Computed values

bilayer of ZrSSe (Se-Zr-S from the bottom) on ZrSSe (S-Zr-Se from the bottom) sliding from AbC AcB to AbC BaC stacking, stacking listed bottom to top, anions in uppercase | r2SCAN+rVV10 (remark: not checked against measurements) | barrier height per unit area along the sliding path: 1.097 meV/Å² | maximum lateral force per unit area during interlayer sliding: 256 MPa | 2D elastic stiffness constant C11 of the monolayer: 77.6 N/m | 2D elastic stiffness constant C12 of the monolayer: 15.5 N/m